Simulation summary

| formula | space group | case | functional | remark | result |
|---|---|---|---|---|---|
| mercury gallium selenide Hg5Ga2Se8 | I-4m2, tetragonal | - | the study of doping limits (r²SCAN, against HSE06's band edges) | - | p-type dopability limit above the valence band edge 0.52 eV; n-type doping limit below the CBM -0.40 eV |
| mercury aluminum carbide Hg3Al2C | P63/mmc, hexagonal | - | r²SCAN | - | volumetric mass density 10.97 g/cc; cohesive energy 2.66 eV/atom; density of states at the Fermi energy 0.308 per eV per atom |
| zirconium tritelluride | P-3m1, trigonal | (0001) surface plane | r²SCAN+rVV10 | - | ionization potential (IP) 5.24 eV |
| zinc iridium sulfide ZnIr2S4 | Pnma, orthorhombic | - | r²SCAN | - | G 59 GPa; Young's modulus E 156 GPa |
| bismuth arsenide | Pnma, orthorhombic | - | r²SCAN+rVV10 | - | magnetization M 0.00 μ_B/atom |
| scandium bismuth telluride Sc4Bi3Te | Cmmm, orthorhombic | - | r²SCAN+rVV10 | 100% if the elements aren't told apart | area fraction of the dominant facet family in the Wulff shape 68 % |
| In2ZnCuNaTe5 | P212121, orthorhombic | - | r²SCAN | - | volumetric mass density 5.46 g/cc; energy relative to the most stable decomposition products 28 meV/atom; cohesive energy 2.79 eV/atom |
| Ra3MgAu5 | Pmmn | - | r²SCAN, for its lowest face | - | surface formation energy per unit area 0.29 J/m^2; WF 1.97 eV |
| zinc-blende gallium mononitride | F-43m, cubic | (110) surface plane, slab: large | the study of adsorption in HSE06 (starting from r²SCAN's structures) | at this coverage | HSE06 ΔE_ads(H) -0.31 eV |
| Ca5Mg4(AsO4)6 | I4122 | - | r²SCAN | - | bulk modulus 105 GPa |
| copper gold tantalum telluride CuAu2TaTe4 | Pma2, orthorhombic | - | r²SCAN+rVV10 | - | calculated smallest direct band-gap energy Eg,dir 1.18 eV |
| Al4CuBiAg2O12 | Immm, orthorhombic | - | HSE | - | calculated smallest direct band-gap energy Eg,dir 2.36 eV; volumetric mass density 6.83 g/cc |
| tantalum nitride Ta4N5 | I4/m, tetragonal | - | r²SCAN | - | bulk modulus 313 GPa |
| BiAuO2 | P2/c | - | r²SCAN | - | V/N 19.2 Å³/atom |
| anatase TiO2 | I41/amd | (101) surface | the study of adsorption in HSE06+D4 (starting from r²SCAN's structures) | - | adsorption energy E_ads of H2O calculated using HSE06 with the D4 dispersion correction -0.82 eV; adsorption energy E_ads of NH3 calculated using HSE06 with the D4 dispersion correction -1.08 eV; HSE06+D4 adsorption energy difference (H2O minus NH3) 0.26 eV |
| Th3AsN3 | P42/mnm, tetragonal | - | r²SCAN | - | enthalpy of formation -1.83 eV/atom |